Calculated properties

Calculations on P substituting for O (4-fold site) in orthorhombic LaInO3 (Pnma) (1 in 24) with PBEsol (remark: doubtful) yield a calculated max. energy gap near E$_{F}$ of 1.316 eV.
With HSE06+D3(BJ), we obtain for the point defect $\mathrm{Ta_{Zr}}$ (site 2 of 2) in ZrSnS$_{3}$Se (P3m1, No. 156) (site fraction 1/6) (remark: doubtful) a calculated max. energy gap near E$_{F}$ of 0.614 eV, a net spin magnetization integrated over the cell of 0.500 μ_B and a maximum local spin moment of 0.143 μ_B.
With DD-RSH-CAM, we obtain for the point defect $\mathrm{Cr_{Cd}}$ in wurtzite CdSe (site fraction 1/18) (remark: doubtful) a calculated max. energy gap near E$_{F}$ of 1.786 eV and a calculated energy separation between the highest filled and lowest empty states of 1.786 eV. When undoped CdSe (P63mc) is measured, the band gap is 1.74 eV (300 K).
With HSE06, we obtain for a neutral Li vacancy in LiNbIrAl (F-43m) (32-atom cell) a calculated max. energy gap near E$_{F}$ of 0.611 eV and a calculated energy separation between the highest filled and lowest empty states of 0.000 eV.
Calculations on the neutral point defect $\mathrm{As_{Ga}}$ (site 3 of 6) in Ga$_{6}$AlAs$_{6}$Sb (R3m, No. 160) (42-atom simulation cell) with HISS+SOC yield a calculated max. energy gap near E$_{F}$ of 0.621 eV and a calculated energy separation between the highest filled and lowest empty states of 0.621 eV.
With vdW-DF-cx, we obtain for the point defect $\mathrm{Cl_{Te}}$ (site 3 of 3) in GeBi$_{4}$STe$_{6}$ (P-3m1, No. 164) (site fraction 1/18) a calculated max. energy gap near E$_{F}$ of 0.406 eV and a calculated energy separation between the highest filled and lowest empty states of 0.000 eV.
Calculations on a neutral vacancy on the Sb sublattice (10-fold site) in ordered Rb₀.₅K₁.₅AuSb (Pm, #6) (32 atoms/cell) with HSE06 (remark: doubtful: the moment doesn't fit the electron count, so bands are partly filled on this k-mesh) yield a calculated max. energy gap near E$_{F}$ of 0.968 eV, a calculated energy separation between the highest filled and lowest empty states of 0.000 eV, a net spin magnetization integrated over the cell of 0.753 μ_B and a maximum local spin moment of 0.026 μ_B.
With HISS, we obtain for the neutral point defect $\mathrm{V_{S}}$ (site 3 of 5) in In$_{2}$S$_{5}$ (Cc, No. 9) (28-atom simulation cell) a calculated max. energy gap near E$_{F}$ of 2.290 eV and a calculated energy separation between the highest filled and lowest empty states of 2.290 eV.
With HSE06, we obtain for the point defect $\mathrm{Li_{Ge}}$ in phenacite-type Ge$_{3}$N$_{4}$ (site fraction 1/18) a calculated max. energy gap near E$_{F}$ of 1.518 eV, a calculated energy separation between the highest filled and lowest empty states of 1.108 eV, a net spin magnetization integrated over the cell of 3 μ_B and a maximum local spin moment of 0.651 μ_B.
Calculations on the point defect $\mathrm{Au_{P}}$ (site 4 of 5) in BeP$_{2}$ (C2/c, No. 15) (site fraction 1/32) with HSE06 yield a calculated max. energy gap near E$_{F}$ of 1.249 eV and a calculated energy separation between the highest filled and lowest empty states of 1.249 eV.
Calculations on the point defect $\mathrm{Ge_{Cd}}$ in zinc-blende CdS (F-43m, No. 216) (site fraction 1/16) with PBEsol yield a calculated max. energy gap near E$_{F}$ of 0.756 eV and a calculated energy separation between the highest filled and lowest empty states of 0.756 eV. In experiments on undoped CdS (sphalerite, F-43m), the band gap is 2.4 eV.
Calculations on the point defect $\mathrm{Sb_{P}}$ (site 2 of 2) in IrP$_{2}$ (P2$_{1}$/c, No. 14) (dopant: Sb, 12.5%) with TM yield a calculated max. energy gap near E$_{F}$ of 0.371 eV and a calculated energy separation between the highest filled and lowest empty states of 0.371 eV. In experiments on undoped IrP2 (P21/c), the optical gap is 1.1 eV (298 K).